Calculated properties

Task: estimate the r2SCAN+D3(BJ)-ATM result for RbBrF6 in R-3m ((10-10) in-plane biaxial strain of -1.5%).
Answer: energy relative to the unstrained structure 1.009 meV/atom and direction-averaged in-plane stress σ_ip (positive for tension) -0.693 GPa

Task: estimate the DFT (r2SCAN) result for Hg3Mg2Te5 in I-4m2.
Answer: lowest Γ-point phonon frequency excluding acoustic modes (imaginary reported as negative) 18.88 cm^-1

Task: estimate the DFT (PBEsol) result for Y4Ca in I4/m (remark: without LO-TO splitting).
Answer: highest-frequency Γ mode without LO–TO splitting 167 cm^-1

Q: What does DFT (PBEsol) give for VLiNaKSe4 in I-4?
A: The cell volume per atom is 26.6 Å³/atom.

Task: estimate the hybrid DFT (HSE06) result for TaLaCa2O6 in R-3 (under 20 GPa pressure).
Answer: calculated band-gap energy 5.28 eV

Q: What does hybrid DFT (HSE06) give for Rb2SeSO5 in P1?
A: The theoretical density is 3.038 g/cc, the average nearest-neighbor distance ⟨d_NN⟩ is 1.878 Å, the a is 5.184 Å, the lattice constant b is 5.556 Å, the length of lattice vector c is 7.525 Å and the average distance from the Rb site to its first coordination shell is 3.068 Å.

Task: estimate the hybrid DFT (HSE06) result for Al2Au2ZrHf in Amm2 (remark: doubtful: the cell and its end members may not have kept one structure).
Answer: formation energy referenced to the P-6m2 phases of ZrAuAl and HfAuAl -24.02 meV/atom

Q: What does HSE12 give for Pd2ScZn2 in C2/m (using the Mg2ScPd2 cell parameters)?
A: The calculated band-gap energy is 0.00 eV.